Al2CO (aluminum monoxycarbide) (P-4m2); PBEsol; volume per atom 11 Å3/atom
B2Al4P5As (P3m1), +0.75% biaxial strain in the (0001) plane; AM05; volume per atom 18 Å3/atom
GaRhFeZr (F-43m), ε_biax = +1.5% in the (001) plane; MACE-MPA-0 (machine-learned potential); volume per atom 15 Å3/atom
Zn3V2Nb (C2/m); PBEsol; volume per atom 14 Å3/atom